Simulation summary

Formula & Symmetry & Case & Functional & Remark & a_iso(⁸⁷Sr) [MHz] & ⁸⁷Sr anisotropic hyperfine coupling b (A∥ = a + 2b) [MHz] \\
\hline
tetragonal SrTiO3 & I4/mcm & Rh on Ti's site, charge 0, spin 1/2, about C1 symmetry, nucleus: Sr with 12 O at 2.64 to 2.88 Å, 3.36 Å from the atom with the most spin & r2SCAN on HSE06 geometries & some of the distortion may be the host's own; the isotropic part lacks core polarization & -0.72 & -0.21 \\